First-principles data

1. α-quartz SiO$_2$ [P3$_2$21, No. 154], nearest-neighbor V$_\text{O}$–V$_\text{O}$ pair, defect charge +1, electron spin 1/2, point symmetry ~C1: HSE06 (remark: this charge is never the stable one) net spin on all the O atoms 0.22 electrons, net spin on all the Si atoms 0.78 electrons
2. monoclinic ZrO$_2$ [P2$_1$/c, No. 14], Si$_\text{Zr}$, defect charge +1, electron spin 1/2, point symmetry ~C1: r2SCAN on HSE06 geometries net spin on all the O atoms 1.03 electrons, net spin on all the Si atoms 0.00 electrons, net spin on all the Zr atoms -0.03 electrons
3. wurtzite ZnO [P63mc], Pt on Zn's site, charge +1, spin 1/2, about Cs symmetry: HSE06 net spin on all the O atoms 0.36 electrons, net spin on all the Pt atoms 0.60 electrons, net spin on all the Zn atoms 0.03 electrons
4. rutile SnO2 [P42/mnm], vacancy of O next to a vacancy of Sn, charge -1, spin 1/2, about C1 symmetry: HSE06 net spin on all the O atoms 1.01 electrons, net spin on all the Sn atoms -0.01 electrons
5. rutile TiO2 [P42/mnm], vacancy of O, charge +1, spin 1/2, about Cs symmetry: PBEsol on HSE06 geometries (remark: the defect's images may have set the spin's place; its structure isn't quite that of the measured centre) net spin on all the O atoms 0.04 electrons, net spin on all the Ti atoms 0.96 electrons
6. zircon (ZrSiO$_4$), V$_\text{Zr}$, q = -3, S = 1/2, approximate Cs symmetry: DD-PBE0 on HSE06 geometries (remark: this charge is never the stable one; the state is in doubt) net spin on all the O atoms 1.01 electrons, net spin on all the Si atoms -0.01 electrons, net spin on all the Zr atoms -0.01 electrons
7. tetragonal SrTiO$_3$ [I4/mcm, No. 140], nearest-neighbor V$_\text{Sr}$–V$_\text{O}$ pair, charge state +1, S = 1/2, at the O site coordinated by 4 Sr and 2 Ti at an average distance of 2.49 Å, approximately C1 symmetry: DD-PBE0 on HSE06 geometries (remark: this charge is never the stable one; some of the distortion may be the host's own) net spin on all the O atoms 1.06 electrons, net spin on all the Sr atoms -0.01 electrons, net spin on all the Ti atoms -0.06 electrons
8. cubic Y$_2$O$_3$ [Ia-3, No. 206], nearest-neighbor V$_\text{O}$–V$_\text{O}$ pair, defect charge +1, electron spin 1/2, point symmetry ~C2: DD-PBE0 on HSE06 geometries net spin on all the O atoms 0.17 electrons, net spin on all the Y atoms 0.83 electrons
9. diamond cubic Si [Fd-3m, No. 227], nearest-neighbor O$_\text{i}$–S$_\text{Si}$ pair, defect charge +1, electron spin 1/2, point symmetry ~C1: PBEsol on HSE06 geometries net spin on all the O atoms 0.01 electrons, net spin on all the S atoms 0.05 electrons, net spin on all the Si atoms 0.94 electrons